compound & system & theory & remark & activation energy relative to the separately adsorbed reactants [eV] \\
\hline
conversion of adsorbed (CH3)3CNH2 and adsorbed oxygen into adsorbed CH3C(CH2)(CH3)NH2 and adsorbed OH on Ru(0001) & - & r²SCAN+rVV10//rev-vdW-DF2 & the same calculation in rev-vdW-DF2 missed its lab check & 1.55 \\
the reaction Rh(acac)* + O* → Rh(CH3C(O)CHC(CH2)O)* + OH* on Rh(211) & acac: acetylacetonate & rev-vdW-DF2 & this method missed its lab check & 1.07 \\